Computed values

silicon monotelluride (P2₁3) by hybrid DFT (HSE06) → theoretical minimum direct energy gap 0.59 eV
CuBe3GaO5 (R3m) by HSEsol → volume 8.2 A^3/atom
BeSi4O9 (Cccm), (010) surface by DFT (r2SCAN) → surface energy per unit area 0.71 J/m^2
Ba4 Ir1 Li1 O12 W2 (P4/mmm) by r²SCAN+U → heat of formation -2.60 eV atom⁻¹
C1 Ga1 Ta3 (Cmcm) by DFT (r2SCAN) → bulk modulus 234 GPa
Ba4 Pt1 Sb2 (I4̄2d) by hybrid DFT (HSE06) → theoretical minimum direct energy gap 1.02 eV
Ca6 N14 Ta7 (21̄1̄3) surface (R3̄) by DFT (r2SCAN) → work function Φ 2.59 eV
Al3 Ca1 (P6₃/mmc) by DFT (r2SCAN) → volumetric mass density 2.47 g/cc, energy above the convex hull of competing phases 12 meV atom⁻¹, cohesive energy of the solid 3.47 eV atom⁻¹, D(EF) 0.42 per eV per atom
Ag1 Al1 Be1 Mg1 Te4 (I4̄) by a fit to the RPA's screening (on r²SCAN's bands) → screening parameter μ 1.16 Å⁻¹
ordered Sc₀.₁Al₀.₉N (P3m1) by DFT (r2SCAN) → magnetic moment 0.00 μB/atom
Ba3 Ga1 O5 (I4/mcm) by DFT (r2SCAN) → heat of formation -2.52 eV atom⁻¹
Cu2 Li1 P3 S3 Si3 (P3₁) by r²SCAN+rVV10 → magnetic moment 0.00 μB/atom
2H-CuScO2 (P63/mmc), temperature: 300 by r²SCAN+U → c-axis lattice thermal conductivity at 300 K from the Boltzmann transport equation with r2SCAN+U 37.42 W/(m·K)
Be1 Fe1 Ge1 (I4mm) by DFT (PBEsol) → volumetric mass density 7.29 g/cc, energy above the convex hull of competing phases 41 meV atom⁻¹
Ag1 Al1 Se1 Te1 (110) surface (I2₁2₁2₁) by r²SCAN+rVV10 → surface energy per unit area 0.47 J/m^2
Ag1 As3 Si2 (Cmc2₁) by HSEsol → theoretical VBM–CBM gap 1.31 eV